{"compound": "LiAsSe2", "space_group": "Cm", "method": "PET-OMAD-S (machine-learned potential)", "E_f [eV/atom]": -0.55}
{"compound": "CsCaYTe3", "space_group": "Cmcm, orthorhombic", "method": "PBEsol", "remark": "doubtful: it includes the strain energy of another functional's geometry", "E_f [eV/atom]": -1.30}
{"compound": "HfZrTi2Si2Ge2", "space_group": "Pm", "system": "1 + 1 superlattice", "method": "revTPSS", "remark": "doubtful: it includes the strain energy of another functional's geometry", "E_f [eV/atom]": -0.88}
{"compound": "Pb2Cd2Se2TeS", "space_group": "Pm", "system": "1 + 1 superlattice", "method": "rSCAN", "remark": "doubtful: it includes the strain energy of another functional's geometry", "E_f [eV/atom]": -0.58}